Computed values

[r²SCAN+rVV10] Ra2TeSe (space group R-3m): energy separation between the two highest valence bands = 0.00 eV
[r²SCAN+rVV10] trigonal WMo2Se2S4 (space group P3m1): energy separation between the two highest valence bands = 0.11 eV
[r²SCAN+rVV10] C12H22N4O2 (space group Fdd2): energy separation between the two highest valence bands = 0.00 eV
[DFT-r2SCAN] trigonal CsTlCeF6 (space group P312): energy separation between the two highest valence bands = 1.15 eV
[r²SCAN+rVV10] triclinic C15H12O2S (space group P-1): energy separation between the two highest valence bands = 0.06 eV
[r²SCAN+rVV10] tetragonal Rb2CdCl2F2 (space group I4/mmm): energy separation between the two highest valence bands = 0.14 eV
[r²SCAN+rVV10] monoclinic CsKCuAs (space group P2_1/m): energy separation between the two highest valence bands = 0.50 eV
[r²SCAN+rVV10] tetragonal Ba4GeP4 (space group P4_2/nmc): energy separation between the two highest valence bands = 0.00 eV
[r²SCAN+rVV10] K2GaAs2 (space group P21/c): energy separation between the two highest valence bands = 0.00 eV
[DFT-r2SCAN] ThHfN2Te (space group P21/m): energy separation between the two highest valence bands = 0.44 eV
[r²SCAN+rVV10] rhombohedral AcBrClF (space group R3m): energy separation between the two highest valence bands = 0.15 eV
[r²SCAN+rVV10] RuO4 (space group C2/c): energy separation between the two highest valence bands = 0.00 eV
[r²SCAN+rVV10] orthorhombic Cs2Zn3Se4 (space group Ibam): energy separation between the two highest valence bands = 0.00 eV
[r²SCAN+rVV10] orthorhombic Ca2ZnSb2 (space group Pnma): energy separation between the two highest valence bands = 0.11 eV
[DFT-r2SCAN] Ra4PbF10 (space group R-3m): energy separation between the two highest valence bands = 1.08 eV
[r²SCAN+rVV10] trigonal palladium thiophosphate (Pd3P2S8) (space group P-3m1): energy separation between the two highest valence bands = 0.00 eV